anatase (TiO2), Pt(Ti) defect, in the growth that favours it most, with chemical potentials relative to the elements of 0 eV for Pt and -7.8 eV for Ti by r2SCAN with HSE06 band edges (remark: not checked against measurements) → formation energy with Fermi level at valence band top (charge +3) -1.71 eV, formation energy with Fermi level at valence band top (charge +2) -0.96 eV, formation energy with Fermi level at valence band top (charge +1) 0.15 eV, formation energy with Fermi level at valence band top (charge 0) 1.45 eV, formation energy with Fermi level at valence band top (charge -1) 4.85 eV, formation energy with Fermi level at valence band top (charge -2) 7.99 eV
gas-phase reaction CH3N(CH3)CH2CHNCH3 → HN(CH3)2 + CH3NCCH2 by RPBE//PBE0-D3(BJ) (remark: not checked against measurements) → reaction enthalpy at 298 K 47.8 kJ/mol
orthorhombic NiSi in Pnma, Ag(Ni) defect by r²SCAN (remark: not checked against measurements) → relaxation volume 9.3 Å³, slope of the formation energy with tensile biaxial strain in the (001) plane -136 meV/%, slope of the formation energy with tensile strain under uniaxial stress along [100] -39 meV/%
one extra Cu atom in phosphosilicate glass whose P:Si atomic ratio is 1:8, charge +2, Fermi level at mid-gap, mean over cells' lowest sites by r2SCAN+rVV10 on r2SCAN geometries (remark: not checked against measurements; the glass is a bond-switching model) → solution energy (against bulk Cu) 3.97 eV, solution energy (against a free Cu atom) -0.16 eV
the aqueous cleavage of the Si-O bond of SiH3-OH by HF with H3O⁺, 3 further explicit waters, etchant at 1 mol/L, its parts already together, associative path by PBE0-D3(BJ)/SMD//B3LYP-D4 (remark: this method missed its lab check; the change with temperature is unreliable) → log10 of the Eyring rate per bond in s⁻¹ (80 °C, 1 mol/L of preassociated etchant) 4.8
CHFCN + F⁺ + 2e⁻ channel in the electron ionization of gas-phase CHF2CN, parent molecule: difluoroacetonitrile by r2SCAN-D4//ωB97X-D3(BJ) → thermochemical threshold energy at 0 K 21.82 eV
a free-standing (101) film of 8 cation layers cut from polar orthorhombic (Pca21) Hf0.5Zr0.5O2, polar axis c, Hf and Zr in alternate planes, bare by r2SCAN+rVV10 (remark: not checked against measurements) → mean bond length in cation layer 7 (counted from the polarization's positive face) 2.107 Å, mean bond length in cation layer 8 (counted from the polarization's positive face) 2.060 Å
pristine W(110), reaction WOCl4 → WOCl3* + Cl* at a full inhibitor layer of butanethiol (bound by BuSH → C4H9* + S* + ½ H2; 2.7 per nm²), less one molecule per cell,, 1.48 nm² cell by r2SCAN+rVV10 (remark: an unconfirmed saddle) → reacting W-Cl distance at the transition state (shorter of two) 2.58 Å, reacting W-Cl distance at the transition state (longer of two) 2.91 Å
diamond cubic Si in Fd-3m, Te on Si's site, net spin 1 μB at charge +1 and 0 μB at charge 0 by r2SCAN + one-dimensional multiphonon theory with HSE06 coupling (remark: other routes probably dominate; such values missed their lab check badly, and real capture can be far faster) → direct multiphonon capture cross-section at 300 K (electron capture at charge +1) 8.4e-15 cm²
bare Co(0001) surface, surface Co atom (bonded to 9 Co, and to O of the adsorbate; 0.1 Å above the adsorbate-free surface's top heavy atom; one of 5 alike) beside the adsorbed product of the step MoO2Cl2 → MoOCl2* + O*, coverage 1.19 per nm² by r2SCAN ΔSCF on r2SCAN+rVV10 geometries (remark: its lab check passed, but had no case like this; the product may have lower forms; about the mean of a spin-split line) → core-level Co 2p3/2 binding-energy shift (relative to the substrate's own line) 0.07 eV, initial-state part of the Co 2p3/2 shift (relative to the substrate's own line) 0.04 eV, final-state (screening) part of the Co 2p3/2 shift (relative to the substrate's own line) 0.03 eV
amorphous In-Ga-Zn oxide (In:Ga:Zn = 3:1:2), O atom (bonded to 2 In and 2 Zn; 3.76 Å from the defect) at interstitial H (charge +1; as a hydroxyl; nearest metals In at 2.6 Å, In at 2.6 Å, In at 2.7 Å, In at 3.1 Å and In at 3.3 Å) by r²SCAN (remark: such values missed their lab check; a learned potential made the glass) → quadrupole coupling C_Q of ¹⁷O -2.99 MHz, field-gradient asymmetry η 0.35
(111) surface of iridium with 25% of its fcc hollows occupied by oxygen in a 2×2 superstructure, O atom (bonded to 3 Ir of the surface) of adsorbed atomic O, coverage 0.98 per nm² by r2SCAN on r2SCAN+rVV10 geometries → Bader charge of O (ground state) -0.74 e, Bader charge of O (with the core hole, counting its charge) -0.60 e, adsorbate's gain of Bader electrons with the core hole (which overstates the charge transfer) 0.86
IrAl (CsCl prototype), Σ3 (112)[1-10] symmetric tilt grain boundary, Cu on Ir site, substituting on the most open Ir site, one solute atom per 0.88 nm² by r²SCAN (remark: not checked against measurements) → segregation energy from a substitutional site in bulk IrAl (negative if bound) 0.58 eV
InP in F-43m, antiphase boundary on (112), after sliding sideways from the ideal structure, mean of two inequivalent boundaries by LDA on r2SCAN geometries (remark: not checked against measurements; the two boundaries charge each other, so it depends on their spacing) → fault energy 598 mJ/m²
Cu in bcc Mo (at the Σ3 (110) twist GB), substituting for Mo, 2.37 solute atoms per nm² by r2SCAN + Landauer transport (remark: this method missed its lab check on pure metals' clean boundaries; may not be converged) → specific resistance added to the clean boundary's 0.119 fΩ m², specific resistance 0.879 fΩ m², mean electron reflection probability 50.4 %, Landauer conductance per area 0.5734 ×10¹⁵ S/m²
F occupying the oxygen site in amorphous 2:1:2 In-Ga-Zn oxide, at an O site originally bonded to Ga at 1.94 Å, Zn at 1.98 Å, Zn at 1.99 Å, In at 2.22 Å, Fermi level at the conduction band minimum, against ½F2 and ½O2 by r²SCAN (remark: a learned potential made the glass; not checked against measurements; one site in one model) → formation energy (charge +1) -0.97 eV
a-SiO2 (4.1 F/nm²), reacted MoOCl4 (split into Cl3MoO (on O) and Cl (on Si)), coverage 0.69 per nm² by r2SCAN on r2SCAN+rVV10 geometries (remark: one small patch, and a learned potential made the glass; the surface is metastable, as it has a lower form; other products may be lower) → shift of the vacuum level by the adsorbate (relative to the adsorbate-free surface) -0.01 eV
gaseous TiF2(NMe2)2, name: bis(dimethylamido)difluorotitanium by ωB97M-V without VV10//ωB97X-D3(BJ) (remark: not checked against measurements) → mean static electronic polarizability 16.0 Å³
reaction Rh(C2H5)(PF3)2* + H* → Rh(PF3)2* + C2H6* on the Al/Rh-terminated RhAl(110) surface by harmonic transition-state theory on RPBE//rev-vdW-DF2 → log10 of the forward rate constant in s⁻¹ (200 °C, per site at unit coverages) 9.2, log10 of the forward rate constant in s⁻¹ (300 °C, per site at unit coverages) 9.9, log10 of the forward rate constant in s⁻¹ (400 °C, per site at unit coverages) 10.3, log10 of the backward rate constant in s⁻¹ (300 °C, per site at unit coverages) -1.0
unsupported 3-cation-layer (001) slab cleaved from ferroelectric o-HfO2 (Pca21), polar axis c, bare by PBEsol on r2SCAN+rVV10 geometries (remark: not checked against measurements; it may have no barrier to the lower form; only metastable) → vacuum level at the polarization's positive face minus that at its negative face -2.39 eV
amorphous InGaZnO4, O atom (bonded to 1 In, 1 Ga and 1 Zn; to 2 In, 1 Ga and 1 Zn without the defect; 3.00 Å from the defect) at an O vacancy (charge +2; the missing O was bonded to 3 In and 1 Ga; nearest metals In at 2.2 Å, Ga at 2.2 Å, In at 2.4 Å, In at 2.9 Å and Zn at 3.5 Å) by r²SCAN (remark: such values missed their lab check; a learned potential made the glass) → quadrupole coupling C_Q of ¹⁷O 5.08 MHz, field-gradient asymmetry η 0.30
planar-constrained hexagonal h-AlN with 8.33% of the cations replaced by Zn and 4.17% by Ta, stress-free, one quasi-random Al42Zn4Ta2N48 cell by r2SCAN+rVV10 (remark: not checked against measurements) → energy relative to the wurtzite phase 209.5 meV per formula unit
gaseous HfH3, name: hafnium trihydride by PBE0-D3(BJ)//ωB97X-D3(BJ) (remark: not checked against measurements; a ground state's spin is unsure) → adiabatic electron affinity 0.51 eV, anion vertical detachment energy 0.49 eV
monoclinic (P21/c) ZrO2 with La on 6.25% of the cation sites and compensating vacancies on 1.56% of the O sites, clamped to the polar phase's (001) plane at -2% biaxial strain, in its own lowest orientation, one quasi-random Zr30La2O63 cell by LDA (remark: not checked against measurements) → mean static permittivity (at fixed strain) 19.3, static permittivity normal to the film (at fixed strain, with its long axis along the film's normal and its twofold axis in the film's plane) 16.7, mean optical permittivity 5.33, lowest principal static permittivity (at fixed strain) 16.6, middle principal static permittivity (at fixed strain) 20.1, highest principal static permittivity (at fixed strain) 21.3
amorphous Al2O3 with 7.2 OH per nm², acetylacetone (enol) adsorbed, 1.11 nm² cell, gas at 10 Pa by transition-state theory on HSE06-D3(BJ)//r2SCAN+rVV10 (remark: not checked against measurements; one patch of a glass that a learned potential made; the slab has a lower form) → log10 of the equilibrium fractional coverage by the intact molecule, ignoring reactions (250 °C) -2.2
hcp-Ru STGB (11-22)[1-100] with Sn solute, one solute atom per 0.95 nm² by r²SCAN (remark: this method missed its lab check) → segregation energy from a substitutional site in bulk Ru (negative if bound) (most stable site) -0.56 eV
gas-phase ion-pair formation e⁻ + ZnEt2(NCMe) → ZnEt(NCMe)⁺ + C2H5⁻ + e⁻, NCMe: acetonitrile by r2SCAN-D4//ωB97X-D3(BJ) (remark: not checked against measurements) → thermochemical threshold energy at 0 K 7.85 eV
reaction Ti(CH3)Cl3* + Al* → Ti(CH3)Cl2* + AlCl* on Al-terminated γ-TiAl(110) by rev-vdW-DF2 → Ti-Cl distance in the transition state (breaking bond) 2.74 Å, Cl-Al distance in the transition state (forming bond) 2.52 Å, magnitude of the transition state's imaginary frequency (rigid slab) 68 cm-1, net Bader charge on the adsorbate in the transition state -1.77 e, zero-point correction to the forward barrier -0.01 eV
wurtzite GaN in P63mc, V(N)-V(Ga) pair, net spin 1 μB at charge -1 and 0 μB at charge -2 by r²SCAN → mass-weighted displacement ΔQ between the charge states (-1/-2) 1.44 amu^½ Å, largest displacement of an atom between the charge states (-1/-2) 0.09 Å
the reaction CH2CCH* → CHCCH* + H* on N-terminated ε-TaN(10-11) by rev-vdW-DF2 → C-H distance in the transition state (breaking bond) 1.61 Å, magnitude of the transition state's imaginary frequency (rigid slab) 1036 cm-1, net Bader charge on the adsorbate in the transition state -1.71 e, zero-point correction to the forward barrier -0.19 eV
gaseous Ni(MeCp)H, name: hydrido(methylcyclopentadienyl)nickel by ωB97M-V without VV10//ωB97X-D3(BJ) → dipole moment 1.83 D
water attack facilitated by H3PO4(aq) on the SiN_x model cluster SiF3-NH2 with rupture of the Si–N bond, 3 further explicit waters, etchant at 1 mol/L, associative path by ωB97M-V/SMD//B3LYP-D4 (remark: this method missed its lab check) → electronic energy of the reactant complex relative to the separated reactants -33.5 kJ/mol, electronic energy of the first intermediate relative to the separated reactants (adduct) -44.9 kJ/mol, electronic energy of the second transition state relative to the separated reactants (2 H transfers) -41.8 kJ/mol, electronic energy of the second intermediate relative to the separated reactants (adduct) -112.8 kJ/mol, electronic energy of the third transition state relative to the separated reactants (Si-N breaks) -55.8 kJ/mol, electronic energy of the product complex relative to the separated reactants -140.0 kJ/mol